Simulation summary

Task: estimate the RPBE result for S diffusion along the coincidence interface of Cu(111) with bcc Ta(110) (matched at 14:10 surface cells, rotated by 10.2°, Ta strained by 3.1% and -2.7%) (remark: the same calculation in r2SCAN missed its lab check; an idealized interface).
Answer: migration barrier of the pair of substitutional S and a vacancy on Cu sites (along [-101]) 1.43 eV, migration barrier of the pair of substitutional S and a vacancy on Cu sites (along [1-21]) 1.43 eV, migration barrier of the S interstitial or interstitialcy (along [-101]) 1.82 eV and migration barrier of the S interstitial or interstitialcy (along [1-21]) 1.82 eV